## BeO2 in Pa-3
PBEsol results
polycrystalline P-wave velocity: 11.22 km/s
polycrystalline transverse sound velocity: 6.962 km/s
Debye temperature from elastic wave velocities: 1224 K

## rock-salt YBi in Fm-3m
PET-OMat-S (machine-learned potential) results
polycrystalline P-wave velocity: 3.329 km/s
polycrystalline transverse sound velocity: 1.833 km/s
Debye temperature from elastic wave velocities: 191.8 K